| Crystal | Space group | System | Theory | Remark | Result |
|---|---|---|---|---|---|
| Nb2N | P-31m | interstitial W | PBEsol on r2SCAN geometries | not checked against measurements | heat of solution of W from bulk tungsten 6.69 eV |
| interstitially incorporated Li in amorphous W₄N | - | inserted into the largest voids, then relaxed, average over sites | PBEsol on r2SCAN geometries | not checked against measurements; a learned potential made the glass | insertion energy relative to bulk Li 0.12 eV |
| HfC | Fm-3m, no. 225 | substitutional yttrium impurity at the hafnium site | optB86b-vdW on r2SCAN geometries | not checked against measurements | solution energy of Y relative to bulk Y and bulk Hf 2.00 eV |
| NiSi₂ | Fm-3m, no. 225 | substitutional yttrium impurity at the nickel site, chemical potentials bounded by the elemental phases or spontaneous vacancy formation, competing compounds not considered | RPBE on r2SCAN geometries | not checked against measurements | heat of solution of bulk yttrium at the Ni-rich limit 4.13 eV; heat of solution of bulk yttrium at the Si-rich limit 3.19 eV |